DFT results

## Cu2 O14 Sr9 Zn4 (C2/m), free holes
r2SCAN+SOC results
remark: The holes are so heavy that they may hop rather than move in bands, which the calculation assumes
Seebeck coefficient S at T = 900 K and doping concentration 1e+18 cm⁻³: 819 uV/K
Seebeck coefficient S at T = 900 K and doping concentration 1e+19 cm⁻³: 621 uV/K
Seebeck coefficient S at T = 900 K and doping concentration 1e+20 cm⁻³: 423 uV/K
Seebeck coefficient S at T = 900 K and doping concentration 1e+21 cm⁻³: 228 uV/K

## C6H6AgClN4O4 (P-1), electrons
HSE06+SOC results
Seebeck coefficient S at T = 900 K and doping concentration 1e+18 cm⁻³: -754 uV/K
Seebeck coefficient S at T = 900 K and doping concentration 1e+19 cm⁻³: -556 uV/K
Seebeck coefficient S at T = 900 K and doping concentration 1e+20 cm⁻³: -357 uV/K
Seebeck coefficient S at T = 900 K and doping concentration 1e+21 cm⁻³: -154 uV/K

## K3HoV2O8 (P-3m1), holes
r2SCAN+SOC results
Seebeck coefficient S at T = 900 K and doping concentration 1e+18 cm⁻³: 854 uV/K
Seebeck coefficient S at T = 900 K and doping concentration 1e+19 cm⁻³: 656 uV/K
Seebeck coefficient S at T = 900 K and doping concentration 1e+20 cm⁻³: 458 uV/K
Seebeck coefficient S at T = 900 K and doping concentration 1e+21 cm⁻³: 259 uV/K

## MgSnTe2 (R-3m), holes
r2SCAN+SOC results
remark: The undoped crystal's own electrons and holes change the coefficient by 10 μV/K or more up to 10¹⁹ per cm³ at 300 K, up to 10²⁰ at 600 K and up to 10²⁰ at 900 K, and the second set's often at heavier doping and lower temperature too. Those values, of which some even have their sign reversed, hang on the overlap, and on giving electrons and holes the same relaxation time. r2SCAN can close a real gap. HSE06 gives these bands no gap
Seebeck coefficient S at T = 900 K and doping concentration 1e+18 cm⁻³: -103 uV/K
Seebeck coefficient S at T = 900 K and doping concentration 1e+19 cm⁻³: -93 uV/K
Seebeck coefficient S at T = 900 K and doping concentration 1e+20 cm⁻³: 19 uV/K

## calcium scandium oxide (Pnma), free holes
HSE06+SOC results
Seebeck coefficient S at T = 900 K and doping concentration 1e+18 cm⁻³: 786 uV/K
Seebeck coefficient S at T = 900 K and doping concentration 1e+19 cm⁻³: 587 uV/K
Seebeck coefficient S at T = 900 K and doping concentration 1e+20 cm⁻³: 390 uV/K
Seebeck coefficient S at T = 900 K and doping concentration 1e+21 cm⁻³: 202 uV/K

## Cl1 Hg2 P3 (C2/c), electrons in the conduction band
r2SCAN+SOC results
Seebeck coefficient S at T = 900 K and doping concentration 1e+18 cm⁻³: -588 uV/K
Seebeck coefficient S at T = 900 K and doping concentration 1e+19 cm⁻³: -392 uV/K
Seebeck coefficient S at T = 900 K and doping concentration 1e+20 cm⁻³: -211 uV/K
Seebeck coefficient S at T = 900 K and doping concentration 1e+21 cm⁻³: -108 uV/K

## Ba2 Ge1 O6 Zr1 (Fm$\bar{3}$m), electrons in the conduction band
HSE06+SOC results
Seebeck coefficient S at T = 900 K and doping concentration 1e+18 cm⁻³: -742 uV/K
Seebeck coefficient S at T = 900 K and doping concentration 1e+19 cm⁻³: -544 uV/K
Seebeck coefficient S at T = 900 K and doping concentration 1e+20 cm⁻³: -349 uV/K
Seebeck coefficient S at T = 900 K and doping concentration 1e+21 cm⁻³: -174 uV/K

## Cu1 Li3 O3 (P4$_2$/mnm), free holes
r2SCAN+SOC results
remark: The undoped crystal's own electrons and holes change the coefficient by 10 μV/K or more up to 10¹⁸ per cm³ at 900 K, and the second set's often at heavier doping and lower temperature too. Those values hang on the gap, and on giving electrons and holes the same relaxation time. r2SCAN usually makes a gap too narrow. HSE06 gives these bands a gap of 2.91 eV; The holes are so heavy that they may hop rather than move in bands, which the calculation assumes
Seebeck coefficient S at T = 900 K and doping concentration 1e+18 cm⁻³: 785 uV/K
Seebeck coefficient S at T = 900 K and doping concentration 1e+19 cm⁻³: 750 uV/K
Seebeck coefficient S at T = 900 K and doping concentration 1e+20 cm⁻³: 553 uV/K
Seebeck coefficient S at T = 900 K and doping concentration 1e+21 cm⁻³: 356 uV/K

## palladium monoselenide (P4$_2$/m), electrons in the conduction band
HSE06+SOC results
Seebeck coefficient S at T = 900 K and doping concentration 1e+18 cm⁻³: -114 uV/K
Seebeck coefficient S at T = 900 K and doping concentration 1e+19 cm⁻³: -145 uV/K
Seebeck coefficient S at T = 900 K and doping concentration 1e+20 cm⁻³: -135 uV/K

## CuAuAl2O4 (P-6m2), holes
HSE06+SOC results
Seebeck coefficient S at T = 900 K and doping concentration 1e+18 cm⁻³: 750 uV/K
Seebeck coefficient S at T = 900 K and doping concentration 1e+19 cm⁻³: 552 uV/K
Seebeck coefficient S at T = 900 K and doping concentration 1e+20 cm⁻³: 355 uV/K
Seebeck coefficient S at T = 900 K and doping concentration 1e+21 cm⁻³: 169 uV/K

## K1 La2 Nb1 O6 (C2/m), free holes
r2SCAN+SOC results
remark: The holes are so heavy that they may hop rather than move in bands, which the calculation assumes
Seebeck coefficient S at T = 900 K and doping concentration 1e+18 cm⁻³: 846 uV/K
Seebeck coefficient S at T = 900 K and doping concentration 1e+19 cm⁻³: 648 uV/K
Seebeck coefficient S at T = 900 K and doping concentration 1e+20 cm⁻³: 449 uV/K
Seebeck coefficient S at T = 900 K and doping concentration 1e+21 cm⁻³: 250 uV/K

## Li3BP2O8 (P-1), holes
r2SCAN+SOC results
remark: The holes are so heavy that they may hop rather than move in bands, which the calculation assumes
Seebeck coefficient S at T = 900 K and doping concentration 1e+18 cm⁻³: 836 uV/K
Seebeck coefficient S at T = 900 K and doping concentration 1e+19 cm⁻³: 638 uV/K
Seebeck coefficient S at T = 900 K and doping concentration 1e+20 cm⁻³: 440 uV/K
Seebeck coefficient S at T = 900 K and doping concentration 1e+21 cm⁻³: 241 uV/K